compound; symmetry; system; theory; remark; result
Bi2TeI; R-3m, rhombohedral; -3.6% (0001) biaxial strain, out-of-plane dimension fixed; HSE06+D3(BJ); doubtful: the step to a band edge, which was taken from another method's bands, may not hold here; calculated smallest direct gap 0.320 eV
AgGaSeTe; P-6m2; -; SevenNet-l3i5 (machine-learned potential); doubtful: it includes the strain energy of another functional's geometry; formation energy -0.1 eV per atom